Calculated properties

Co2Cu3 [R-3m], (0001) plane strained biaxially by -3% / DFT (LDA) / magnetic moment 0.5 μ_B/atom
Sn3S5Se [P3m1], -2.25% biaxial strain in the (0001) plane, other dimensions held / PBE+D3(BJ) / hole eff. mass (directional harmonic avg.) 0.481 mₑ / strain energy 12.10 meV per atom / average in-plane normal stress (+ tensile, − compressive) -3.861 GPa
Pt2CuAl6 [P-3m1], under 2 GPa / DFT-PBEsol / density of states N(E) averaged over approximately EF ± 0.2 eV 0.336 states/eV per atom
Sn4Si4C5Ge3 [P3m1] / DFT (LDA) / density of states N(E) averaged over approximately EF ± 0.4 eV 0.154 states/eV per atom
TlCrTaO6 [Ima2] / PBE+U / atomic volume 16 Å3/atom
Cs3CoBr5 [I4/mcm], (001) plane strained biaxially by +1% / DFT-PBE / strain perpendicular to the (001) plane -1.013 %
Sn3GeSi2N8 [Pm], (001) plane strained biaxially by +3% / MACE-MPA-0 (machine-learned potential) / strain energy 16.29 meV per atom / average in-plane normal stress (+ tensile, − compressive) 6.112 GPa
Ta2W3CN4 [P-6m2] / TPSS / density of states N(E) averaged over approximately EF ± 0.2 eV 0.394 states/eV per atom
ordered WS0.75Se1.25 [Cm], Cm-ordered, unlike-pair fraction 40% / r2SCAN+D3(BJ) / energy measured from that of the Cm ordering with an unlike-pair fraction of 50% 3.129 meV per atom
zirconium disulfide [P42/nmc] / DFT-PBEsol / calculated band gap 0.7 eV [observed: ZrS2 (C6, P-3m1): band gap 1.68 eV (indirect)]
InN [F-43m], -1% biaxial strain in the (001) plane / PBE+D3(BJ) / lowest ω_opt(Γ) (< 0 if imaginary) 452.1 cm-1
TaSi5C6 [P3m1], (0001) plane strained biaxially by +2% / DFT-PBE / lattice parameter a 3.201 angstrom / c-axis length 15.64 angstrom / ρ_calc 4.707 g/cm³ / mean NN distance 1.932 angstrom / shortest Si–neighbor distance in the first coordination shell 1.903 angstrom / first-shell Si bond distance (max.) 1.945 angstrom
Mg4HfSnSi2N8 [P1] / HSE06@PBE / calculated band gap 3.9 eV
WV3Si2Ge2 [Pm] / rSCAN / calculated band gap 0.0 eV
Zr8Mo4CN3 [P-3m1], under 4 GPa / DFT-PBEsol / calculated band gap 0.0 eV
CaTi2Pb2 [P4/nmm] / DFT-PBEsol / density of states N(E) averaged over approximately EF ± 0.2 eV 1.700 states/eV per atom
MgMn4S6 [R-3] / DFT-PBEsol / lattice parameter a 5.882 angstrom / c-axis length 16.91 angstrom / ρ_calc 4.290 g/cm³ / mean NN distance 2.365 angstrom / shortest S–neighbor distance in the first coordination shell 2.349 angstrom / first-shell S bond distance (max.) 2.487 angstrom
NbW4 [Fmmm], uniaxially strained by -3% along [010], zero transverse strain / DFT (LDA) / density of states N(E) averaged over approximately EF ± 0.2 eV 0.416 states/eV per atom
WMoS2Te2 [P-6m2], -3% [1-100] uniaxial strain / rVV10 / average lateral strain 0.669 %
TaCr3Si4 [R3], +3% uniaxial strain along [0001] / PET-OMat-S (machine-learned potential) / strain energy 9.618 meV per atom / σ (uniaxial, tension positive) 7.667 GPa
LaRu2As2 [I4/mmm] / DFT-PBE / density of states N(E) averaged over approximately EF ± 0.2 eV 0.532 states/eV per atom
LiCdPO4 [I-4], (110) plane strained biaxially by -1.6% / DFT-PBE / static dielectric constant κ 6
fluorite-type nickel disilicide, uniaxially strained by -2.25% along [110], zero transverse strain / DFT-PBE / density of states N(E) averaged over approximately EF ± 0.2 eV 0.299 states/eV per atom / ⟨vF⟩ 6.580 10⁵ m/s / strain energy 4.841 meV per atom / σ (uniaxial, tension positive) -5.364 GPa
Zn2SSe [P3m1], +1.2% biaxial strain in the (0001) plane / DFT-PBEsol / strain perpendicular to the (0001) plane -0.761 %
WMoAsP [Pmm2] / DFT-PBEsol / density of states N(E) averaged over approximately EF ± 0.4 eV 0.475 states/eV per atom
SiC [P-6m2] / r2SCAN+rVV10 (remark: doubtful: it includes the strain energy of another functional's geometry) / E_form 1.1 eV atom⁻¹ [observed: SiC (cubic, F-43m): formation enthalpy -66.9 kJ/mol (298 K)]
MgMnO2 [P3m1] / DFT-PBEsol / magnetic moment 1.2 μ_B/atom
zinc-blende boron nitride, +2% biaxial strain parallel to (001), zero out-of-plane strain / GFN1-xTB (tight binding) / lowest ω_opt(Γ) (< 0 if imaginary) 956.3 cm-1
V2O3 [Pnma], on the lattice of Ti2O3 / TPSS / calculated band gap 0.0 eV [observed: unstrained V2O3 (monoclinic, C2/c): optical gap 0.66 eV (low-temperature insulating phase)]
BiSbS3, sheet / DFT-PBE / E_form -0.3 eV atom⁻¹
Ca2Mg4AsBi3 [Cm] / DFT-PBE / lattice parameter a 17.19 angstrom / b-axis lattice constant 4.686 angstrom / c-axis length 8.116 angstrom / ρ_calc 5.056 g/cm³ / mean NN distance 2.902 angstrom / conventional unit-cell parameter β 118.0 °
Mo2Ru3Ag3 [Amm2], sheared by +1.8% between the [001] and [010] axes / DFT-PBEsol / calculated band gap 0.0 eV